Task: estimate the PBEsol result for the (0001) surface plane of hexagonal Y3P (yttrium phosphide) [P63/mmc, No. 194].
Answer: surface formation energy 0.94 J/m^2

Q: What does r²SCAN give for the (01-12) surface plane of trigonal CsLuNb2O8Rb2 [P-3m1, No. 164]?
A: The surface formation energy is 0.45 J/m^2.

Task: estimate the r²SCAN result for the (111) surface plane of monoclinic Ge2O7Tl2 [C2/m, No. 12].
Answer: surface formation energy 0.93 J/m^2

Task: estimate the r²SCAN result for the (101) surface plane of tetragonal Al2O7SiSr2 [P-421m, No. 113].
Answer: surface formation energy 1.10 J/m^2

Task: estimate the r²SCAN result for the (010) surface of Lu2Zr4Ga3N3 [Cmcm].
Answer: surface formation energy 1.53 J/m^2

Task: estimate the PBEsol result for the (11-21) surface plane of hexagonal Lu-Ir-Ga compound LuIr3Ga2 [P6/mmm, No. 191].
Answer: surface formation energy 1.60 J/m^2

Q: What does r²SCAN give for the (21-31) surface plane of hexagonal Hf6PtAlSb (hafnium platinum aluminum antimonide) [P-6, No. 174]?
A: The surface formation energy is 2.02 J/m^2.

Task: estimate the r2SCAN+rVV10 result for the (111) surface plane of cubic thallium monoselenide [Fm-3m, No. 225].
Answer: surface formation energy 0.39 J/m^2

Q: What does r²SCAN give for the (111) surface of PdInSn [Fmmm]?
A: The surface formation energy is 0.68 J/m^2.

Q: What does r²SCAN give for the (131) surface plane of orthorhombic Mo5B6 (molybdenum boride) [Cmmm, No. 65]?
A: The surface formation energy is 2.21 J/m^2.

Q: What does r²SCAN give for the (100) surface plane of antiperovskite Mg3NP (remark: may be polar)?
A: The surface formation energy is 1.47 J/m^2.

Task: estimate the r²SCAN result for the (10-10) surface plane of hexagonal HfN2Pa2Si [P63/mmc, No. 194].
Answer: surface formation energy 1.48 J/m^2

Task: estimate the r²SCAN result for the (10-1) surface plane of monoclinic ordered In0.8Ga0.2N [P21, No. 4].
Answer: surface formation energy 1.60 J/m^2

Task: estimate the r²SCAN result for the (081) surface plane of orthorhombic V5B6 (vanadium boride) [Cmmm, No. 65].
Answer: surface formation energy 3.59 J/m^2

Q: What does r²SCAN give for the (20-1) surface plane of monoclinic FN3Ta2 [P21, No. 4]?
A: The surface formation energy is 1.11 J/m^2.

Task: estimate the PBEsol result for the (111) surface plane of cubic HfTi3O (hafnium titanium oxide) [Pm-3m, No. 221].
Answer: surface formation energy 2.15 J/m^2